First-principles data

When PdNb2S3Se3 (#8) (uniaxial [010] strain of -0.8%) is calculated with PBE+D3(BJ), the density of states within about 0.2 eV of the Fermi level is 0.183 states/eV per atom, the energy relative to the unstrained cell is 0.750 meV/atom and the uniaxial stress, positive in tension is -1.233 GPa. We ran PBE on HfZr (#8) and found that its density of states within about 0.2 eV of the Fermi level is 0.885 states/eV per atom. When RuCoNiSi6 (P3m1) (+1.5% biaxial strain in the (10-10) plane, other dimensions held) is calculated with PBEsol, the density of states within about 0.2 eV of the Fermi level is 0.387 states/eV per atom, the energy relative to the unstrained cell is 6.840 meV/atom and the mean in-plane stress, positive in tension is 5.300 GPa. When Ta3W2Ru5 (#10) (+2% (001) biaxial strain) is calculated with PBEsol, the density of states within about 0.2 eV of the Fermi level is 0.598 states/eV per atom.